Compound & System & Theory & Mean length of the Ge atom's bonds to the host (in the top atomic layer) [Å] & Mean length of the Ge atom's bonds to the host (in the second atomic layer) [Å] & Mean length of the Ge atom's bonds to the host (in the third atomic layer (between the dimer rows)) [Å] & Mean length of the Ge atom's bonds to the host (in the third atomic layer (under a dimer row)) [Å] & Mean length of the Ge atom's bonds to the host (in the fourth atomic layer (between the dimer rows)) [Å] & Mean length of the Ge atom's bonds to the host (in the fourth atomic layer (under a dimer row)) [Å] \\
\hline
clean strained Si(001)-(2×1), ε$_{∥}$ = −1.5% & neutral Ge atom on Si's site, 2.29 nm² slab cell & r2SCAN+rVV10 & 2.45 & 2.40 & 2.40 & 2.40 & 2.40 & 2.36 \\